First-principles data

Crystal & Symmetry & Case & Method & Remark & Result \\
\hline
AlLa₃O & Cmcm & zirconium atom occupying a lanthanum lattice site (ZrLa) (15-fold site), 1/18 substitution & TM & - & DOS near E_F (about ±0.4 eV) 0.839 states/eV per atom \\
Fe₆SiGe & P4/mmm & - & PBEsol & - & ΔH_mix relative to Fe₃Ge (Fm-3m) and Fe₃Si (Fm-3m) 1.983 meV atom⁻¹ \\
NbZrTe₄ & P-3m1 & neutral hydrogen interstitial (Hᵢ), 24-atom cell, μ_i = μ_i(pure element) & PET-MAD-S 1.6 (machine-learned potential) & doubtful: it includes the strain energy of another functional's geometry & ΔE_f 0.3 eV \\
chalcopyrite copper indium diselenide & - & nickel atom occupying a copper lattice site (NiCu), 25% Ni doping & PBEsol & doubtful: the moment doesn't fit the electron count, so bands are partly filled on this k-mesh & calculated gap between the highest occupied and lowest unoccupied levels 0.000 eV \\
CaMg5Cu2 & Immm & - & OFR2 & - & DOS near E_F (about ±0.2 eV) 0.476 states/eV per atom \\
Sn₄Ir₄In₂Ba(100) slab & I-42m & t_film = 10.6 Å & LDA & doubtful: it includes the strain energy of another functional's geometry & surface energy per unit area 2.0 J/m² \\
Ga₃PtMg(100) slab & I4mm & t_film = 7.6 Å & r2SCAN & - & work function φ 3.8 eV \\
W₉VNbTa & Imm2 & - & r2SCAN & - & DOS near E_F (about ±0.4 eV) 0.411 states/eV per atom; VRH shear modulus G 125.7 GPa; Young's modulus E in the Hill approximation 329.0 GPa; ΔH_mix relative to NbV₂W₉ (Immm) and Ta₂NbW₉ (Immm) 3.382 meV atom⁻¹; Voigt-Reuss-Hill Poisson ratio ν_VRH 0.309; isotropic aggregate V_P 5.148 km s⁻¹ \\
RhIrGe₄(100) slab & I4₁/amd & t_film = 8.3 Å & LDA & - & DOS near E_F (about ±0.2 eV) 0.539 states/eV per atom \\
Al₄CdMnO₈ & F-43m & - & LDA+U & - & hole conductivity effective mass (directional harmonic mean) 1.162 m_e; largest atomic spin magnetic moment 4.583 μ_B \\
Zn₃Cd₄S₆Se & R3m & neutral selenium-on-sulfur antisite (SeS) (site 1 of 6), 42-atom cell, μ_i = μ_i(pure element) & HSE06 & doubtful: it includes the strain energy of another functional's geometry & ΔE_f 0.2 eV \\
Zr3MoAl2N2 & P3m1 & - & PBEsol & - & formation energy -1.0 eV per atom \\
SnGe3STe2Se & P1 & - & SG4 & - & formation energy -0.2 eV per atom \\
GaIn₆N₂As₅ & R3m & neutral vacancy on the arsenic sublattice (VAs) (site 2 of 5), 42-atom cell, μ_i = μ_i(pure element) & PBEsol & - & ΔE_f 1.3 eV \\
ZnAg₂Mg₅ & Pbam & copper atom occupying a zinc lattice site (CuZn), 1/4 substitution & HSE12s & - & DOS near E_F (about ±0.4 eV) 0.255 states/eV per atom \\
CoTi₂(100) slab & I4/mcm & t_film = 5.8 Å & PBEsol & - & work function φ 3.2 eV \\
Pt₂Fe & - & (10-10)-oriented film, ≈15 Å thick, Fe → Os substitution at the outermost Fe sites & TM & - & magnetization M 1.0 Bohr magnetons per atom \\
Y₂MgSe₃(110) slab & I4/mmm & t_film = 11.2 Å & r2SCAN & - & DOS near E_F (about ±0.2 eV) 0.386 states/eV per atom \\
NiZrSi & P6₃mc & - & HSE12s & - & calculated VBM–CBM gap 0.0 eV \\
AlCo₅ & P-62m & - & r2SCAN & - & magnetization M 1.4 Bohr magnetons per atom \\
Sr2NiCuAs2 & P-6m2 & neutral C interstitial, 24-atom cell, from the pure elements & HSE06 & doubtful: it includes the strain energy of another functional's geometry & ΔE_f 2.7 eV \\
AgCs₄I₃ & Cmmm & copper atom occupying a silver lattice site (CuAg), 1/4 substitution & HSE06 & - & calculated maximum bandgap in the neighbourhood of the Fermi energy 2.614 eV; calculated gap between the highest occupied and lowest unoccupied levels 2.614 eV \\
dipotassium ditelluride(11-20) slab & P6₃/mmc & t_film = 8.3 Å & N12 & - & ionization potential (IP) 3.5 eV \\
Ga₆NSb₃As₂ & Pm & - & HSE06 & - & calculated VBM–CBM gap 0.0 eV \\